Calculated properties

crystal, space group, method, remark, net magnetization [μB/atom]
monoclinic GaK3Te3, P2_1/c, r2SCAN+rVV10, -, 0.00
monoclinic SnCuLa2O6, P2_1/m, DFT (r2SCAN), -, 0.00
monoclinic V15Nb16SbO80, Cm, DFT (r2SCAN), -, 0.00
orthorhombic InNbTe2O8, Pca2_1, r2SCAN+rVV10, -, 0.00
rhombohedral Ag2Pt3, R-3m, DFT (r2SCAN), -, 0.00
BaTl2Sb, P4/mmm, r2SCAN+rVV10, -, 0.00
cubic AlCuScLi, F-43m, DFT (r2SCAN), -, 0.00
rock-salt InSe, Fm-3m, r2SCAN+rVV10, -, 0.00
cubic Zn2Mo3N, P4_132, DFT (r2SCAN), -, 0.00
monoclinic WTi2O6, P2_1/c, DFT (r2SCAN), -, 0.00
GdAgGe, P-62m, DFT (r2SCAN), the magnetic order is undecided, 0.00
LiAcN, P4/nmm, DFT (r2SCAN), -, 0.00